First-principles data

Q³ α-cristobalite SiO₂(101) surface (4.9 SiOH nm⁻²), band of the O-H stretch of hydrogen-bonded OH bonded to Si (the higher in wavenumber of 2 such; one mode per cell) at the reacting site after the step O-H* + RuCpEt(CO)2 → O-Ru(C5H5)(CO)2* + C2H6, 1.6 nm² per periodic cell by rev-vdW-DF2 (remark: the product may have lower forms) => average interatomic distance in the bonds that stretch 0.985 Å